Computed values

Compound & Space group & Case & Method & Remark & Result \\
\hline
GaN (gallium nitride) & - & Ga vacancy defect complexed with the H interstitial, total magnetic moment 1 μB for q = +1 and 2 μB for q = 0 & r2SCAN & the spin is unsure; may be a broken-symmetry spin state; this method missed its lab check & donor level (+/0) above E_v 0.08 eV; donor level (+/0) below E_c 2.28 eV \\
Al & Fm3̄m & suspended (111)-oriented film, 3.91 nm in thickness,, 17 ML, T = 300 K, I ∥ [101̄] & r2SCAN & not checked against measurements & ballistic electrical conductance per unit transverse length 57.5 G₀/nm; Sharvin conductance per unit area 1.14 ×10¹⁵ S/m²; ballistic conductance per unit area normalised by its bulk value 0.829; fraction of bulk conductivity at the same constant scattering time 0.691 \\
gas-phase reaction SiF(NMe2)3 → SiF(NMe2)2 + NMe2 & - & - & PBE0-D3(BJ) & - & Si-L bond length in the reactant (L = leaving ligand, bound through N) 1.701 Å; total Wiberg-Mayer bond order to the dissociating ligand 0.84; relaxed force constant of the bond that breaks 456 N/m; Bader charge of the leaving ligand in the reactant -0.78 e; D_e to unrelaxed fragments 423 kJ mol⁻¹ \\
gas-phase dissociative electron attachment e⁻ + HfCp(OMe)3 → Hf(OMe)3⁻ + Cp & - & - & PBE0-D3(BJ)//ωB97X-D3(BJ) & not checked against measurements & reaction threshold energy from thermochemistry at 0 K 3.77 eV \\
low-density a-InGaZnO₄ (ρ = 5.24 g/cm³) & - & O atom (bonded to 1 In and 2 Ga; 2.76 Å from the defect) at an O vacancy (charge 0; the missing O was bonded to 1 Ga and 2 Zn; nearest metals Zn at 1.4 Å, Zn at 1.6 Å, Ga at 1.6 Å, Zn at 3.5 Å and Ga at 3.6 Å) & r2SCAN & not checked against measurements; a learned potential made the glass; with the core hole its sign may differ & initial-state oxygen 1s core-electron binding energy minus its mean value in the film without defects -0.61 eV; initial-state contribution to the O 1s binding energy shift, referenced to the same atom with no defect present -0.03 eV \\
B-O₅Ta₂ & C2/c & C replacing O, 8f position, CN = 2 (Ta), average neighbour distance 1.92 Å & r2SCAN with HSE06 band edges & - & zero-phonon line for hole capture in charge state +2 2.68 eV; Franck–Condon shift for hole capture at charge +2 1.00 eV; ⟨ħω⟩ (h⁺ capture, initial q = +2) 96 meV; classical activation energy for non-radiative capture of a hole by the defect with charge +2 0.70 eV; emission FWHM at room temperature for hole capture in charge state +2 0.75 eV \\
4H-SiC & P63mc & interstitial F next to interstitial F, 4H polytype, charge -1, spin 1/2, about Cs symmetry, nucleus: C with 3 Si at 1.81 to 1.86 Å, with the most spin & HSE06 & this charge is never the stable one & A(¹³C) principal value (smallest in magnitude) 13.7 MHz; A(¹³C) principal value (second largest in magnitude) 14.0 MHz; ¹³C hyperfine tensor eigenvalue with the largest absolute value 222 MHz; core contribution to A_iso(¹³C) -81.3 MHz \\
gas-phase dissociative ionization e⁻ + Si(nPr)Cl2 → Si(nPr)Cl⁺ + Cl + 2 e⁻ & - & - & PBE0-D3(BJ)//ωB97X-D3(BJ) & not checked against measurements & reaction threshold energy from thermochemistry at 0 K 11.52 eV \\
amorphous In-Zn oxide (In:Zn = 1:1) & - & In atom (bonded to 6 O; 3.23 Å from the defect) at interstitial H (charge -1; as H on metal; nearest metals In at 1.8 Å, Zn at 2.3 Å, Zn at 2.7 Å, Zn at 2.9 Å and Zn at 3.0 Å) & HSE06 on r2SCAN geometries & such values missed their lab check, which had only other elements; a learned potential made the glass; usually not the lowest form at this charge; includes a lasting rearrangement of the glass & C_Q(¹¹⁵In) 246 MHz \\
asymmetric 50.1° grain boundary (2 -3 0)/(-2 8 -7) (Σ39) in L12 Al3Sc & - & - & r2SCAN & not checked against measurements & γ_GB 1.18 J/m² \\
non-crystalline SiCN hydrogenated to 39 at.% H (cell formula Si₃₆N₂₂C₂₈H₅₄) & - & reaction Si-C + H2O → Si-OH + H-C of one molecule with one Si-C bond, at one 1.91 Å bond picked for a low transition state, with the attacked Si bonded to 1 N and 3 C, and the leaving C to 4 Si at angles of 99°, 102° and 108° to the bond, with the molecule beside it, before it reacts & r2SCAN+rVV10 & the glass is a bond-switching model & Bader effective charge of the Si being attacked 2.84 e; Bader charge on the leaving C atom -2.75 e; Bader charge of the oxygen from the molecule -1.24 e; q_Bader(transferred H) 0.61 e \\
Si(111) with a monolayer of H (one on each outermost Si atom) & - & etch step (*Si)3SiBr + HBr(g) → (*Si)2SiBr2 + *SiH (HBr breaking the Si-Si back bond), computational cell spanning 1.15 nm² in the surface plane & r2SCAN+rVV10 & other bonds change too & ZPE correction to the activation energy from the adsorbed state -0.01 eV; vibrational zero-point correction to the saddle-point energy relative to the infinitely separated reactants 0.01 eV; zero-point energy difference, product minus isolated reactants 0.07 eV \\